DFT results

* Bi2SbAsSe3Te3, sheet, +2% biaxial strain in its plane: r2SCAN+SOC (remark: doubtful) harmonic average of the effective mass of holes over crystal directions 0.558 m0
* MgAuP (Pnma, orthorhombic): DFT-PBEsol density of states N(E) averaged over approximately EF ± 0.4 eV 0.163 states/eV per atom
* plumbous iodide (PbI2), sheet: HSE06@PBE CBM depth below vacuum 3.54 eV
* NaSr4Fe10P10 (I4/m, tetragonal): DFT-PBE unit-cell edge length a 8.501 angstrom, c lattice constant 11.34 angstrom